Simulation summary

| Formula | Space group | Case | Theory | Remark | Calculated energy gap [eV] |
|---|---|---|---|---|---|
| Al₄NP₂As | Pmm2 | - | HSE | - | 1.56 |
| SnPb₂SiO₈ | Immm | in the SnGe₂SiO₈ lattice | DSH | - | 4.83 |
| TiC | P-6m2 | - | GGA-PBEsol | - | 0.00 |
| PtAg₂ | I4/mmm | - | HSE | - | 0.00 |
| SrCaHf₂N₄ | P4mm | - | WC | - | 1.54 |
| SrNiAuCd | R3m | on the lattice of SrNiAuZn | OFR2 | - | 0.00 |
| Al₆P₂AsSb₃ | P3m1 | (11-20) in-plane biaxial strain of -3% | HSE | - | 0.50 |
| LaBiO₄ | C2/c | - | DD-r²SCANH | - | 3.02 |
| TiNbVBi | I4/mmm | - | DFT-LDA | - | 0.00 |
| CaLaPdAu | F-43m | - | DFT-LDA | - | 0.00 |
| Zr₂InN | P6₃/mmc | +0.75% uniaxial deformation along [0001] | HSE | - | 0.00 |
| ordered HgSe₀.₇₅S₀.₂₅ | P-43m | - | B3PW91 | - | 0.00 |
| Mg₂PbSiSb₄ | I-4 | (001) in-plane biaxial strain of +0.8% | HSE12 | - | 0.83 |
| ordered AlP₀.₂₅As₀.₇₅ | Pmm2 | - | GW (G0W0 from r²SCAN) | - | 2.13 |
| Ti2MoAlN2 | Imm2 | at 16 GPa | GGA-PBEsol | - | 0.00 |
| Ca₂Sn₃Al | Cm | - | HSE | - | 0.00 |
| SrAg₂GeS₂Se₂ | C2 | - | GGA-PBEsol | doubtful: the gap is so narrow that the bands may be crossed or inverted | 0.05 |
| SnCdZn₆Se₈ | P-42m | - | HSE12s | - | 0.72 |
| Cu₂CdSiSSe₃ | Cm | -1.6% uniaxial deformation along [100] | r²SCAN | - | 0.94 |
| HgCd₂S₃ | I-4m2 | - | TM | - | 0.64 |
| Ta₂NbS₆ | Cm | - | PBEsol+DMFT | - | 0.00 |
| Sr₂LaTaO₆ | C2/m | in the Ba₂LaTaO₆ lattice | HSE | - | 5.05 |
| CaS₃ | Aea2 | (001) in-plane biaxial strain of -2.25% | r²SCAN | - | 1.22 |
| SrCu₂Ge | R-3m | - | GGA-PBEsol | - | 0.00 |
| Ga₃AlAs₂Sb₂ | Pmm2 | +1.6% biaxial strain parallel to (100), zero out-of-plane strain | HSE | - | 0.58 |
| AlSeH | P1 | - | DD-RSH-CAM | - | 3.26 |
| LuScTiCo₃ | C2/m | - | GGA-PBEsol | - | 0.00 |
| Zr₄Pd₄LiAg₃ | Imm2 | - | HSE | - | 0.00 |
| CuZn₂GaTe₄ | I-42m | (100) in-plane biaxial strain of -0.8% | MVS | - | 1.85 |
| Zn2In | Pmmn | - | HSE | - | 0.00 |
| NbPt2 | I4/mmm | - | rMS-RPBEl | - | 0.00 |
| NaS | P-6m2 | - | HSE | - | 1.93 |